WMoS4 [P-6m2, no. 187], Sb dopant on a S site (next to 3 W), 1 out of 16 | r2SCAN+rVV10 | energy of substitution 3.02 eV
HfTaC2 [P4/mmm] | MACE-MPA-0 (machine-learned potential) | cell volume per atom 11.8 Å³/atom